Calculated properties

At the DFT-PBE level, Hf2CSi in R-3m, #166 shows a lattice parameter a of 3.297 Å, a c-axis lattice parameter of 19.92 Å, a density of 10.55 g cm⁻³, a mean distance to the closest neighbouring atom of 2.414 Å, a shortest bond length from Hf to its first coordination sphere of 2.285 Å and a longest center-to-vertex distance in the Hf coordination polyhedron of 2.285 Å.
According to DFT-PBE, a sheet of ZrTiSn2S8 has a lattice parameter a of 7.236 Å, a lattice parameter b of 12.77 Å, a mean distance to the closest neighbouring atom of 2.512 Å, a separation of the outermost nuclei along the surface normal of 2.976 Å, a shortest bond length from S to its first coordination sphere of 2.456 Å and a longest center-to-vertex distance in the S coordination polyhedron of 2.640 Å.
Experiment gives V3Ga (Pm-3n) a = 4.821 Å (SiCr3 type) and a density of 6.64 g/cm³ (x-ray lattice parameters). At the DFT-PBEsol level, A15 V3Ga in Pm-3n shows a lattice parameter a of 4.740 Å, a density of 6.938 g cm⁻³ and a mean distance to the closest neighbouring atom of 2.440 Å.
According to DFT-PBEsol, Si2GeO6 in C222 (+1.5% biaxial strain in the (001) plane) has a lattice parameter a of 5.220 Å, a lattice parameter b of 9.183 Å, a c-axis lattice parameter of 5.562 Å, a density of 2.800 g cm⁻³, a mean distance to the closest neighbouring atom of 1.634 Å and a shortest bond length from Ge to its first coordination sphere of 1.734 Å.
At the PBE+U level, Ca2V3O8 in C2/m shows a lattice parameter a of 11.25 Å, a lattice parameter b of 6.246 Å, a c-axis lattice parameter of 4.966 Å and a conventional unit cell angle β of 111.1 °.
According to DFT-r2SCAN, ordered Hf1.5Ti1.5C2 in P3m1, #156 has a lattice parameter a of 3.179 Å, a c-axis lattice parameter of 15.72 Å, a density of 8.774 g cm⁻³ and a mean distance to the closest neighbouring atom of 2.166 Å.
At the PBE+D3(BJ) level, MoTiZr2Se8 in P2/m, #10 (-4.5% uniaxial strain along [010]) shows a lattice parameter a of 6.203 Å, a lattice parameter b of 3.390 Å, a c-axis lattice parameter of 12.09 Å, a density of 6.258 g cm⁻³, a mean distance to the closest neighbouring atom of 2.575 Å and a shortest bond length from Se to its first coordination sphere of 2.535 Å.
According to DFT-r2SCAN, Si8C7Ge in Pm, #6 (+2.4% uniaxial strain along [001]) has a lattice parameter a of 5.522 Å, a lattice parameter b of 3.128 Å, a c-axis lattice parameter of 10.89 Å, a density of 3.424 g cm⁻³, a mean distance to the closest neighbouring atom of 1.922 Å and a shortest bond length from Ge to its first coordination sphere of 2.198 Å.
According to rev-vdW-DF2, GeO in Cmc21, #36 (at 1 GPa) has a lattice parameter a of 4.472 Å, a lattice parameter b of 4.731 Å, a c-axis lattice parameter of 10.98 Å, a density of 5.066 g cm⁻³, a mean distance to the closest neighbouring atom of 1.956 Å and a shortest bond length from O to its first coordination sphere of 1.956 Å.
Experiment gives unstrained SiO2 (quartz (low, below 573 C), P3121) a = 4.913, c = 5.404 Å. Experiment gives unstrained SiO2 (α-quartz (low quartz), P3121) a density of 2.65 g/cm³. At the DFT-PBEsol level, alpha-quartz SiO2 in P3121, #152 (-3% biaxial strain in the (0001) plane) shows a lattice parameter a of 4.799 Å, a c-axis lattice parameter of 5.477 Å, a density of 2.740 g cm⁻³, a mean distance to the closest neighbouring atom of 1.619 Å, a shortest bond length from O to its first coordination sphere of 1.619 Å and a longest center-to-vertex distance in the O coordination polyhedron of 1.625 Å.
Experiment gives Pd2Ge (Fe2P type, P-62m) at ambient pressure a density of 10.69 g/cm³ (X-ray density). At the DFT-PBEsol level, Pd2Ge in P63/mmc, #194 (at 15 GPa) shows a lattice parameter a of 4.187 Å, a c-axis lattice parameter of 5.388 Å, a density of 11.59 g cm⁻³, a mean distance to the closest neighbouring atom of 2.510 Å and an average distance from the Pd site to its first coordination shell of 2.714 Å.
At the DFT-PBEsol level, ordered Ta0.5Nb0.5C in R-3m, #166 (-2.25% uniaxial strain along [1-100]) shows a lattice parameter a of 3.094 Å, a c-axis lattice parameter of 15.52 Å, a density of 11.38 g cm⁻³, a mean distance to the closest neighbouring atom of 2.198 Å, a shortest bond length from Nb to its first coordination sphere of 2.211 Å and a longest center-to-vertex distance in the Nb coordination polyhedron of 2.230 Å.